We ran r2SCAN on r2SCAN+rVV10 geometries on a surface O atom (bonded to Si, and to B of the adsorbate; 0.9 Å below the adsorbate-free surface's top heavy atom) beside reacted BF3 (split into BF2 (on O) and F (on Si)) on dried amorphous SiO2, with strained, exposed Si and 1.4 free OH per nm² (coverage 0.69 per nm²) (remark: one small patch, and a learned potential made the glass; the surface is metastable, as it has a lower form; other products may be lower) and found that its Bader charge on O in the ground state is -1.60 e and its net Bader charge of the core-ionized oxygen atom, core-hole charge included is -0.89 e.
When parallel-stacked bilayer WSe2 in AbA BcB registry (vertical pressure Pz = 4 GPa, site labels in bottom-up order, uppercase anions) is calculated with optB86b-vdW (remark: not checked against measurements), the electrostatic potential step Δφ across the slab (vacuum above minus below) is -97.0 mV, the wavenumber of the rigid-layer shear mode is 23.3 cm⁻¹, the out-of-plane rigid-layer mode frequency is 40.8 cm⁻¹, the energy difference between the two topmost valence bands at K is 118 meV and the atom-averaged electrostatic potential of the upper layer minus that of the lower layer is -93.5 mV.
We ran LDA on wurtzite Al0.67Sc0.33N alloyed with Mg at 8.33% of the metal sites and O at 8.33% of the non-metal sites (0 GPa, one Al28Sc16Mg4N44O4 quasirandom supercell, spatially uniform +P to −P switching through P6_3/mmc) and found that its c-axis spontaneous polarization, half the polarization change on switching is 96.5 μC cm⁻².
When the gas-phase reaction AsMe2(OSiMe3) → AsMe2 + OSiMe3 is calculated with ωB97M(2)//PBE0-D3(BJ) (remark: not checked against measurements), the BDE_298 is 374.0 kJ mol⁻¹.
When an O atom (bonded to 3 In and 1 Ga; to 2 In and 1 Ga without the defect; 2.71 Å from the defect) at an O vacancy holding one H (charge -1; as H on metal; the missing O was bonded to 3 In and 1 Ga; nearest metals In at 1.7 Å, Ga at 2.2 Å, In at 2.2 Å, Ga at 2.5 Å and Ga at 3.5 Å) in amorphous In-Ga oxide (In:Ga = 2:1) is calculated with r²SCAN (remark: not checked against measurements; a learned potential made the glass; metals trap two of the electrons, and in HSE06 such forms are almost never as stable as charge +1; without the cell's charged background, about 0.2 eV higher per unit of positive charge; with the core hole its sign may differ), the initial-state contribution to the O 1s binding energy shift from the average over O atoms in the defect-free film is -0.13 eV and the O 1s binding energy shift without final-state effects, relative to the same atom in the absence of the defect is 0.23 eV.
We ran LDA on a parallel bilayer of H-MoTe2 sliding from AbA BcB to AbA CaC stacking (under a vertical pressure of 8 GPa, sites lettered from the bottom, anions in capitals) (remark: not checked against measurements) and found that its EDW (shear wall, FK model) is 2.032 eV/nm, its tensile domain-wall energy per unit length in the FK model is 3.231 eV/nm and its tensile domain wall width (Frenkel-Kontorova model) is 2.45 nm.
When gaseous AlF3 (name: aluminium trifluoride) is calculated with binary-encounter-Bethe (BEB) theory on Hartree-Fock orbitals with an ωB97M-V threshold (remark: not checked against measurements; its ionization threshold is unsure), the Maxwellian-averaged ionization rate coefficient at an electron temperature of 2 eV is 6.2e-18 m³/s, the Maxwellian-averaged ionization rate coefficient at an electron temperature of 3 eV is 1.4e-16 m³/s, the Maxwellian-averaged ionization rate coefficient at an electron temperature of 5 eV is 1.9e-15 m³/s and the Maxwellian-averaged ionization rate coefficient at an electron temperature of 10 eV is 1.8e-14 m³/s.
When Mo(CO)6/O-terminated TiN(111), the O filling every site of the would-be next N layer (1.08 intact molecules per nm²) is calculated with RPA@PBEsol//r2SCAN+rVV10 (remark: not checked against measurements; an idealized termination), the ΔE_ads (negative means binding) is -0.42 eV.
When one NH3 molecule in phosphosilicate glass (PSG) with P:Si = 1:8 (Si32P4O74 model) (at one cell's bottleneck, in a ring of 11 Si, 1 P and 12 O atoms, centred 1.79 Å from the nearest atom of the undisturbed glass, closest contact N to Si 1.94 Å, at the transition state) is calculated with r2SCAN+rVV10 (remark: the glass is a bond-switching model), the total Bader charge of the molecule is 0.07 e, the maximum intramolecular bond distance is 1.026 angstrom, the maximum atomic displacement of the glass is 0.65 angstrom and the glass deformation energy E_def is 2.34 eV.
We ran LAK on B19 WIr (space group Pmma, orthorhombic) (r2SCAN cell and atomic positions, with c > a > b) and found that its areal ballistic conductance for transport normal to the (111) plane is 0.989 ×10¹⁵ S/m².
We ran optB88-vdW//rev-vdW-DF2 on the reaction C2H6* → C2H5* + H* on Ru(10-15) (remark: the same calculation in rev-vdW-DF2 missed its lab check) and found that its intrinsic activation energy of the surface step, from the adsorbed reactant is 0.52 eV and its energy of the activated complex relative to the reactant in the gas phase is 0.03 eV.
When an interstitial O2 molecule in amorphous InGaZnO4 of low density (5.53 g/cm³) (at a site beside a void where it rests at charge 0 as a triplet O2 molecule, with O bonded to no metal, and O bonded to Zn at 2.28 Å) is calculated with HSE (remark: a learned potential made the glass; not checked against measurements, and a related check on crystals missed; one site in one model), the effective two-electron correlation energy (U_eff) is 0.66 eV.
When an isolated O⁰–Bi⁰ atom pair (vs. Ecm, classical scattering on the repulsive part of V(r), lowest state found) is calculated with scalar-relativistic MP2 (remark: not checked against measurements), the transport cross-section σtr at E = 100 eV is 3.42 Å², the transport cross-section σtr at E = 300 eV is 2.07 Å², the transport cross-section σtr at E = 1000 eV is 1.05 Å² and the transport cross-section σtr at E = 3000 eV is 0.503 Å².
We ran r2SCAN-D4//ωB97X-D3(BJ) on the gas-phase dissociative electron attachment e⁻ + InMe2(O2CH) → InMe2⁻ + O2CH (remark: not checked against measurements) and found that its 0 K thermochemical limit for the reaction is 3.20 eV.
We ran r2SCAN+rVV10 on cerium-doped HfO2 in the polar Pca2_1 phase, Ce on 12.5% of cation sites ((001) film, in-plane biaxial strain 0%, a single quasi-random Hf28Ce4O64 configuration) and found that its mean Bader net atomic charge on cerium is 2.41 e, its mean Bader net atomic charge on hafnium is 2.73 e and its mean Bader net atomic charge on oxygen is -1.35 e.
We ran ωB97M-V//ωB97X-D3(BJ) on gaseous Ir(CO)(N2) (name: carbonyl(dinitrogen)iridium) and found that its energy change on structural relaxation of the cation after vertical ionization is -0.10 eV and its ΔE for anion relaxation from the neutral equilibrium structure is -0.18 eV.
We ran HSE06 (relaxed in HSE06) + transition-state theory with r2SCAN prefactors on oxygen vacancy in amorphous Ga–Zn–O (Ga:Zn = 1:1) (mean of the samples) (remark: a learned potential made the glass; not checked against measurements) and found that its effective activation energy of defect diffusion, charge state +2, 100 to 400 °C is 1.78 eV.
We ran RPBE on Ir(111)-supported Ru4 cluster (before reaction with the surface) (remark: the same calculation in r2SCAN+rVV10 missed its lab check) and found that its energy of the heaped or upright form less the flat-lying form is 0.94 eV.
We ran harmonic transition-state theory on rev-vdW-DF2 on CH3NCH_ad → CH2NCH_ad + H_ad on IrSi (011) (Si-terminated, axes b < a < c) (remark: this method missed its lab check on barriers) and found that its 200 °C forward rate constant, log10(k/s⁻¹) is 0.1, its 300 °C forward rate constant, log10(k/s⁻¹) is 2.2, its 400 °C forward rate constant, log10(k/s⁻¹) is 3.7 and its log10 of the reverse rate constant in s⁻¹ at 300 °C, per site at unit coverages is 7.6.
When the etch step (*Si)2GeCl2 + HCl(g) → (*Si)GeCl3 + *SiH (HCl breaking the Ge-Si back bond; once the site has reacted with 1 Cl2; Ge in place of the reacting Si atom) on mono-Cl-terminated Si(100)-(2×1) (one Cl bonded to each dimer atom) (periodic surface cell, 1.18 nm² in area) is calculated with rev-vdW-DF2//r2SCAN+rVV10 (remark: r2SCAN+rVV10 missed its lab check on barriers; a lower path may exist; includes the strain of a crowded layer), the activation energy from the adsorbed state is 1.57 eV, the relative energy of the transition state, with the separated reactants as zero is 1.29 eV and the backward reaction barrier is 1.86 eV.
When Cu at the Hf position in monoclinic HfO2 (charge 0, spin 1/2, about C1 symmetry, nucleus: O with 3 Hf at 2.06 to 2.16 Å and 1 O at 2.35 Å, 2.35 Å from the atom with the most spin) is calculated with DD-PBE0 on HSE06 geometries (remark: a lower, rearranged state exists), the a_iso(¹⁷O) is -34.9 MHz, the electron–nuclear dipolar coupling constant T for ¹⁷O (A∥ = A_iso + 2T) is -32.2 MHz, the ¹⁷O quadrupolar coupling constant CQ is -2.53 MHz and the spin density integrated over the atom's Voronoi cell is 0.190 electrons.
When gaseous CrO2(NMe2)2 is calculated with PBE0-D3(BJ), the Cr-O bond length (central atom to ligand) is 1.561 angstrom, the Cr-N bond length (central atom to ligand) is 1.799 angstrom, the IAO partial charge of the central Cr atom is 1.39 e and the q_Bader(Cr), central atom is 2.06 e.
When the gas-phase reaction Hf(NMe2)(OiPr)3 → Hf(OiPr)3 + NMe2 is calculated with PBE0-D3(BJ), the interatomic distance from hafnium to the nitrogen atom of the leaving ligand in the reactant is 2.031 angstrom, the sum of Wiberg-Mayer bond orders to the leaving ligand is 0.94, the relaxed force constant of the dissociating bond is 313 N/m, the atoms-in-molecules (AIM) charge on the leaving ligand in the reactant is -0.61 e and the bond snapping energy (electronic, unrelaxed fragments) is 398 kJ mol⁻¹.
When Ti(NEtMe)4 adsorbed on bare C54-TiSi2(001) (coverage 0.64 per nm², intact) is calculated with rev-vdW-DF2 (remark: not checked against measurements; partly dissociated, with a bond stretched by over 18%; the thin slab distorts; the surface is metastable, as it has a lower form; at best metastable, as a reacted form is lower in r2SCAN+rVV10; a bond of the surface opens), the ΔE_ads (negative means binding) is -2.25 eV.
We ran rev-vdW-DF2 on the Ru_3 cluster supported on bare rutile TiO2(110) (before reaction with the surface) (remark: the same calculation in r2SCAN+rVV10 missed its lab check; depends on the slab's thickness) and found that its energy of the heaped or upright form less the flat-lying form is 0.57 eV.
We ran ωB97X-D3(BJ) on gaseous GaCl3(py) (name: trichloro(pyridine)gallium) and found that its ZPVE is 2.622 eV.
We ran PBE0-D3(BJ)//ωB97X-D3(BJ) on the gas-phase dissociative electron attachment e⁻ + Mo(NtBu)2(OH)2 → Mo(NtBu)(OH)2 + NtBu⁻ (remark: not checked against measurements; a ground state's spin is unsure) and found that its 0 K thermochemical limit for the reaction is 4.42 eV.
When a surface Al atom (bonded to 6 Ni and 2 Al, and to F of the adsorbate; 0.2 Å above the adsorbate-free surface's top heavy atom; one of 2 alike) beside intact adsorbed TaF5 on bare NiAl (110) substrate (surface coverage 1.08 nm⁻²) is calculated with r2SCAN ΔSCF on r2SCAN+rVV10 geometries (remark: its lab check passed, but had no case like this), the XPS chemical shift of Al 2p3/2 from the substrate component is 0.53 eV, the Al 2p3/2 BE shift from the substrate line (initial-state part only) is 0.50 eV and the final-state component of the Al 2p3/2 CLS (referenced to the substrate line) is 0.03 eV.
We ran r²SCAN on a substitutional I atom in cubic diamond (C) (defect charge of +1) and found that its I–C distance to the 3 nearest C neighbors is 1.93 angstrom, its radial force constant kr between I and each of its 3 nearest C neighbours is 21.9 eV/Å², its I–C distance (4th nearest C atom) is 1.99 angstrom and its spring constant along the line from iodine to the 4th closest carbon atom is 17.4 eV/Å².
When the reaction ReI3(g) + e⁻ → ReI2⁺(g) + I⁻(g) + e⁻ is calculated with B2GP-PLYP-D3(BJ)//ωB97X-D3(BJ) (remark: not checked against measurements), the 0 K thermochemical limit for the reaction is 7.68 eV.
We ran TASK on vacant O site near the boundary between non-crystalline SiO2 and non-crystalline InGaZnO4 (model 2) (0.5 Å from interface 1 in a-InGaZnO4, coordinated by 1 In, 1 Si and 1 Zn) (remark: one site in one model; shallow levels aren't counted; includes a wider rearrangement of the stack; a lower structure may be missing) and found that its energetically favored charge state with the Fermi level at the top of the valence band of amorphous InGaZnO4 is 2 e and its charge state of lowest formation energy at the conduction band minimum of amorphous InGaZnO4 is 0.00 e.
When the CH2N* → CH2* + N* step on the Al-terminated γ-TiAl(110) slab is calculated with rev-vdW-DF2 (remark: not checked against measurements), the reaction energy E_rxn, non-interacting separate adsorbates is -1.06 eV.